1. Ba3Pt2Ag2Zn4 [P-3m1]: DFT (r2SCAN) width of the hyperbolic region 0.00 eV, average interband contribution to Im(ε) in the 800–2500 nm range 26
2. full-Heusler Ni2HfSn [Fm-3m]: hybrid DFT (HSE06) theoretical energy band gap 0.00 eV; vs experiment: band gap = 0 eV (Heusler, a metal, no gap)